DFT results

WNbO5 [I4mm] (at 6 GPa) was studied in rVV10, where its DOS near EF (about ±0.2 eV) equals 0.281 states/eV per atom.